formula & case & theory & remark & result \\
\hline
α-cristobalite SiO$_{2}$(101) slab bearing 4.9 single silanols (≡Si-OH) per square nanometer of surface & band of the symmetric C-H stretch of CH3 bonded to C (mixed with the symmetric C-H stretch of CH2 bonded to C and N; 2 modes per cell) at the reacting site after the step O-SiMe3* + SiH2(NEt2)2 → O-SiH2(NEt2)* + SiMe3(NEt2) (earlier: SiMe3(NMe2) binds at O-H and loses NMe2 as HNMe2), cell area 1.6 nm² & rev-vdW-DF2 & such values missed their lab check in r2SCAN+rVV10; the product may have lower forms & harmonic freq. (intensity-weighted avg.) 2938 cm-1 \\
β-Si3N4(0001) with 6.0 NH2 and 6.0 NH per nm² & gain peak (mostly the N-H stretch of hydrogen-bonded NH2 bonded to Si; the higher in wavenumber of 2 such) in the infrared difference spectrum (after less before, reacting groups only, field normal to the surface, 20 cm-1 line width) of the step N-Hf(NH2)(NMe2)2* + NH3 → N-Hf(NH2)2(NMe2)* + HNMe2 (earlier: Hf(NMe2)4 binds at N-H and loses NMe2 as HNMe2, then NH3 replaces the grafted group's NMe2 with NH2, releasing HNMe2), 1.5 nm² cell & r2SCAN+rVV10 & such values missed their lab check in r2SCAN+rVV10; the product may have lower forms & harmonic normal-mode frequency 3545 cm-1 \\
otherwise H-terminated Si(001)-2×1 & band of the antisymmetric Ge-H stretch of GeH3 bonded to Sn (2 modes per cell) at the reacting site after the step Ge2H6(g) → GeH3* + GeH3* (at the two atoms of one dimer (bare Si and bare Sn)), cell area 2.4 nm² & rev-vdW-DF2 & the product may have lower forms & harmonic freq. (intensity-weighted avg.) 2070 cm-1 \\